crystal	system	functional	remark	cation effective charge over the full polar displacement [e]
SnS-type Janus monolayer SnSiS₂ having Si–S atoms on the top face and Sn–S atoms on the bottom face	relaxed from a polar start	r2SCAN+rVV10	not checked against measurements; another form is lower than the polar one	3.9
an SnS-type monolayer of PbGeSe2 (Ge and Se above, Pb and Se below)	relaxed from a polar start	DFT-r2SCAN	not checked against measurements	4.5